First-principles data

| compound | symmetry | experiment | method | remark | bulk modulus B [GPa] |
|---|---|---|---|---|---|
| CaRhAl<sub>4</sub>Si<sub>2</sub> | P4/mmm | - | DFT (PBEsol) | - | 97 |
| aluminium phosphate (AlPO<sub>4</sub>) | I-4 | AlPO4 (α-quartz type, P3121): bulk modulus = 29.3 GPa (298 K, adiabatic, Hill average from single-crystal constants, ultrasonic pulse) | DFT (PBEsol) | - | 19 |
| TiGaSb | P4/nmm | - | PET-OMat-S (machine-learned potential) | - | 86 |
| Mg4RhCu | I422 | - | PET-OMat-S (machine-learned potential) | - | 61 |
| Ag<sub>3</sub>Sc<sub>2</sub>Au<sub>2</sub>Zn | P-4m2 | - | SevenNet-l3i5 (machine-learned potential) | - | 101 |
| AgAl<sub>5</sub> | P-1 | - | DFT (PBEsol) | - | 89 |
| YAg<sub>4</sub>In | F-43m | - | DFT (PBEsol) | - | 100 |
| LaTeF | P-6m2 | - | PET-MAD-S 1.6 (machine-learned potential) | - | 73 |
| Sn<sub>2</sub>ZrS<sub>3</sub>Te<sub>3</sub> | P3m1 | - | r2SCAN+rVV10 | - | 31 |
| Ba<sub>3</sub>Be<sub>3</sub>As<sub>2</sub>PH<sub>3</sub> | R3 | - | DFT (PBEsol) | - | 60 |
| Cd3Hg3Se2S4 | Cm | - | PET-OMAD-S (machine-learned potential) | - | 56 |
| TlMgZnBO3Br2 | R3 | - | SevenNet-l3i5 (machine-learned potential) | - | 33 |
| RaMgBiH | P3m1 | - | PET-MAD-S 1.6 (machine-learned potential) | - | 35 |
| MgZnZr<sub>6</sub>O<sub>2</sub> | Fm-3m | - | MACE-MPA-0 (machine-learned potential) | - | 121 |
| Pb<sub>7</sub>S<sub>5</sub>Se<sub>2</sub> | R-3m | - | PET-OMAD-S (machine-learned potential) | - | 52 |
| BaAgBiSe<sub>3</sub> | P2<sub>1</sub>/m | - | DFT (PBEsol) | - | 40 |
| gallium niobate (GaNbO<sub>4</sub>) | P2/c | - | DFT (r2SCAN) | - | 216 |
| Ba<sub>2</sub>ZnAl | P4/mmm | - | PET-OMat-S (machine-learned potential) | - | 22 |
| In2CoNiSb2 | R3m | - | PET-OMat-S (machine-learned potential) | - | 87 |
| FeRu3Al4 | P4/mmm | - | hybrid DFT (HSE06) | - | 112 |
| Nb<sub>2</sub>Co<sub>3</sub>NiSi<sub>4</sub> | C222 | - | DFT (r2SCAN) | - | 216 |
| MgCdZn<sub>4</sub>Te<sub>6</sub> | Pmm2 | - | DFT (PBEsol) | - | 46 |
| Hf<sub>2</sub>V<sub>3</sub>Cr | R-3m | - | MACE-MPA-0 (machine-learned potential) | doubtful: it relaxed to a cell whose proportions differ from the given one's by over 8% | 158 |
| Ca₈SeSTe₆ | Pmm2 | - | DFT (PBEsol) | - | 33 |